| Formula | Space group | System | Method | Remark | Result |
|---|---|---|---|---|---|
| PtNiGeSi | Pmn21 | +3% uniaxial strain along [010] | DFT-PBE | - | volume 14.8 Å³/atom |
| HfZrO4 (hafnium zirconate) | P4/mmm, tetragonal | - | DFT-PBE | doubtful | effective mass of electrons 0.88 m_e |
| Sr2IrO2S2 | Imm2, orthorhombic | - | MACE-MPA-0 (machine-learned potential) | - | lowest zone-center optical phonon frequency (negative if imaginary) -72.05 cm-1 |
| Sr2HfSnO6 | P4/m, tetragonal | P = 4 GPa | CHGNet 0.3.0+D3(BJ) (machine-learned potential) | - | volume 13.3 Å³/atom |
| Cu2CN2 | I4/mmm, tetragonal | under biaxial strain of -2.25% in the (100) plane | GW (G0W0@PBE) | - | calculated band gap 0.99 eV |
| Ge2SeTe | P3m1 | - | DFT-PBEsol | - | unit cell dimension a 4.041 Å; c-axis lattice parameter 20.26 Å; calculated density 6.116 g/cc; average nearest-neighbor distance 2.749 Å; shortest Te–neighbor distance in the first coordination shell 2.811 Å; maximum distance from Te to its first-shell neighbors 3.085 Å |
| CrWSb2 | P-3m1, trigonal | - | DFT-PBE | - | E_form 0.44 eV/atom |
| Mg3STe2 | I-4m2, tetragonal | - | MACE-MPA-0 (machine-learned potential) | - | bulk modulus B_0 42 GPa |